Computed values

At the r²SCAN level, CaGeN (space group P4/nmm) shows a total magnetic moment per atom of 0.00 μB per atom.
At the r²SCAN level, YSAG (yttrium scandium aluminum garnet) shows a total magnetic moment per atom of 0.00 μB per atom.